First-principles data

r2SCAN run on an O vacancy holding one H in amorphous In-Ge oxide (In:Ge = 5:1), charge -1, with H bonded to In at 1.76 Å, and 2.53 Å from the nearest O (remark: a learned potential made the glass; this method's wavenumbers just missed their lab check) finished: highest harmonic vibrational frequency of H = 1667 cm^-1, Bader charge of H = -0.44 e